## AuBe5-type Ni5Hf, (311) slab
r2SCAN results
specific surface energy: 2.45 J m-2

## GaCo3Ta3SiAs [C2221], (310) slab, non-spin-polarized
r2SCAN results
specific surface energy: 2.79 J m-2